[r2SCAN meta-GGA] InP₃N₆ in I4̄2d: volume = 11.7 Å³/atom
[HSE06 hybrid DFT] GeIr₂O₆ in Pmma: volume = 10.2 Å³/atom
[r2SCAN meta-GGA] BeS in R3m: volume = 15.1 Å³/atom
[r2SCAN meta-GGA] Sc₄V₆C₉ in Cm: volume = 10.6 Å³/atom
[r²SCAN+D4] BiCu₂SbSe₄ in Pmn2₁: volume = 24.1 Å³/atom
[r2SCAN meta-GGA] TlSr₂RuO₆ in P2₁/c: volume = 13.6 Å³/atom
[r²SCAN+rVV10] BiPtTe in P2₁3: volume = 24.9 Å³/atom
[r²SCAN+U] ScV₃O₉ in P1̄: volume = 11.7 Å³/atom